Computed values

gas-phase abstraction Ru(cymene)(tmm) + OH → Ru(cyclo[C(CH(CH3)2)CHCHC(CH2)CHCH])(tmm) + H2O, cymene: p-cymene, tmm: trimethylenemethane by ωB97X-D3(BJ) -> change in entropy from reactants to products at 298 K and 1 bar 1.1 J/(mol K), ZPE contribution to the enthalpy of reaction -1.6 kJ/mol
NiSi (Pnma), (101) surface, MnP-type structure, axes b < a < c, 18.8 Å slab, relaxed in the 1×1 cell, cut between atomic planes 0.71 Å apart, with Si outermost on both sides, for the Ni atom 0.68 Å below the outermost atom by DFT (r2SCAN) -> z − z_bulk (z along the outward surface normal) -0.08 Å, in-plane shift Δr∥ from the bulk lattice site 0.04 Å, Bader charge -0.33 e, d_min(Ni-Si) 2.299 Å
gaseous Si(NMe2)3(NEtMe), name: tris(dimethylamino)(ethylmethylamino)silane by ωB97M-V//ωB97X-D3(BJ) (remark: not checked against measurements) -> IP_vert 7.76 eV, adiabatic ionization energy 7.26 eV
polar orthorhombic (Pca21) ZrO2 with Si on 3.12% of the cation sites, stress-free, one quasi-random Zr31SiO64 cell by DFT (r2SCAN) (remark: not checked against measurements) -> unit-cell parameter a 5.303 Å, b 5.061 Å, c-axis lattice parameter 5.084 Å